First-principles data

With r2SCAN, we obtain for CrTiAs2 (space group No. 164) a N_3d(EF) of Ti in states/(eV·Ti atom) of 0.76, a N_3d(EF) of Cr in states/(eV·Cr atom) of 0.41, a N_4s(EF) of As in states/(eV·As atom) of 0.010 and a N_4p(EF) of As in states/(eV·As atom) of 0.096.

Calculations on SnPt3Sr2 (space group No. 166) with r2SCAN yield a N_4d(EF) of Sr in states/(eV·Sr atom) of 0.45, a N_5d(EF) of Pt in states/(eV·Pt atom) of 0.30, a N_5s(EF) of Sn in states/(eV·Sn atom) of 0.095 and a N_5p(EF) of Sn in states/(eV·Sn atom) of 0.45.

Calculations on MnAg3TlSe4 (space group No. 215) with r²SCAN+rVV10 yield a N_6s(EF) of Tl in states/(eV·Tl atom) of 0.015, a N_6p(EF) of Tl in states/(eV·Tl atom) of 0.13, a N_4d(EF) of Ag in states/(eV·Ag atom) of 0.22, a N_3d(EF) of Mn in states/(eV·Mn atom) of 0.47 and a N_4p(EF) of Se in states/(eV·Se atom) of 0.61.

Calculations on NiAsP (space group No. 31) with r2SCAN yield a N_3d(EF) of Ni in states/(eV·Ni atom) of 0.36, a N_4s(EF) of As in states/(eV·As atom) of 0.052, a N_4p(EF) of As in states/(eV·As atom) of 0.21 and a N_3p(EF) of P in states/(eV·P atom) of 0.23.